{"formula": "NbAsP", "sg": "#8", "xc": "MS2", "density of states N(E) averaged over approximately EF ± 0.4 eV [states/eV per atom]": 0.121}
{"formula": "PdCu2O4", "sg": "#88", "xc": "DFT-PBEsol", "volumetric mass density [g/cc]": 6.884, "mean distance to the closest neighbouring atom [angstrom]": 1.876, "lattice constant a [angstrom]": 5.333, "cell length c [angstrom]": 10.10, "Pd-site bond length averaged over the 4 nearest neighbours [angstrom]": 1.996}
{"formula": "Ru3O4", "sg": "Fd-3m", "xc": "DFT-r2SCAN", "remark": "doubtful", "mean atomic volume [Å3/atom]": 11.5}
{"formula": "Ga3AlPAs3", "sg": "Cm", "case": "+0.8% biaxial strain in the (010) plane", "xc": "PBE0@PBE", "calculated minimum vertical band gap [eV]": 2.297}
{"formula": "MnGeO3", "sg": "R3c", "case": "at 5 GPa", "xc": "DFT-r2SCAN", "remark": "not the ground state", "volume change [%]": -2.290}
{"formula": "SrHgPBr", "sg": "#25", "case": "ε = +2% along [001], all other strain components zero", "xc": "DFT-PBE", "lowest Γ-point phonon frequency excluding acoustic modes (imaginary reported as negative) [cm⁻¹]": 32.85}
{"formula": "Li3MnFe2O6", "sg": "#12", "xc": "PBE+U", "maximum local spin moment [μ_B]": 4.260}
{"formula": "ordered TiS1.75Te0.25", "sg": "#6", "case": "+1% (001) biaxial strain", "xc": "PBE+D3(BJ)", "remark": "doubtful", "density of states N(E) averaged over approximately EF ± 0.4 eV [states/eV per atom]": 0.466}
{"formula": "ordered Ga0.5Al0.5As", "sg": "#156", "case": "under an applied pressure of 2 GPa", "xc": "DFT-PBE", "calculated band gap Eg [eV]": 0.95}
{"formula": "Pd", "sg": "Fm-3m", "xc": "PET-OMat-S (machine-learned potential)", "isotropic shear modulus μ (Hill approximation) [GPa]": 36.20, "modulus of elasticity (Hill average) [GPa]": 101.0, "C11 [GPa]": 178.4, "C12 [GPa]": 149.6, "C44 [GPa]": 65.79, "Poisson's ratio νH in the Hill approximation": 0.394, "measured": "shear modulus 46 GPa, Young's modulus 123 GPa (polycrystal, conventional grain size), C11 227 GPa (cubic, single crystal, 298 K, adiabatic), C12 171 GPa (fcc, single crystal), C44 72 GPa (single crystal), Poisson's ratio 0.393 (polycrystal, 291 K, pure, cast)"}
{"formula": "FePdPt2", "sg": "#47", "case": "under +2.25% shear between [010] and [100]", "xc": "MACE-MPA-0 (machine-learned potential)", "E_strain [meV per atom]": 2.693, "shear stress [GPa]": 2.573}
{"formula": "TaMoSe4", "sg": "#187", "xc": "PBE+D3(BJ)", "mean atomic volume [Å3/atom]": 20.5}
{"formula": "NiPtCd2Al8", "sg": "#10", "case": "-0.75% (001) biaxial strain", "xc": "DFT-PBEsol", "d_max from Pt to its first coordination shell [angstrom]": 2.578, "strain along the (001) plane normal [%]": 0.649}
{"formula": "σ-nickel pyrophosphate", "sg": "#14", "case": "+2% (001) biaxial strain", "xc": "PBE+U", "remark": "not the ground state", "maximum local spin moment [μ_B]": 1.755}
{"formula": "PdAuSn8", "sg": "#21", "case": "-0.75% (001) biaxial strain", "xc": "DFT-r2SCAN", "remark": "doubtful", "E_strain [meV per atom]": 0.947}
{"formula": "SnSSe", "case": "nanosheet", "xc": "DFT-r2SCAN", "remark": "doubtful", "EA [eV]": 5.74}